First-principles data

Formula & Case & Method & Remark & Result \\
\hline
amorphous oxide of Ga and Zn in the atomic ratio 5:1 & Ga atom (bonded to 4 O; 3.78 Å from the defect) at an O vacancy holding one H (charge +1; as H on metal; the missing O was bonded to 3 Ga; nearest metals Ga at 1.7 Å, Ga at 1.8 Å, Ga at 2.6 Å, Ga at 3.3 Å and Ga at 3.4 Å) & DFT-r2SCAN & such values missed their lab check; a learned potential made the glass; includes a lasting rearrangement of the glass & ⁷¹Ga quadrupolar coupling constant C_Q -20.7 MHz; electric-field-gradient (EFG) asymmetry η 0.65 \\
amorphous In-Ga oxide (In:Ga = 1:5) & Ga atom (bonded to 5 O at 1.90 to 1.99 Å), defect-free, quenched sample 6 & r2SCAN with semicore states & such values missed their lab check; a learned potential made the glass; the sign means little, as η is near 1 & ⁷¹Ga quadrupolar coupling constant C_Q -10.9 MHz \\